- TlRbNiF4 [I4mm]: PET-OMat-S (machine-learned potential) average volume per atom 17.2 Å3/atom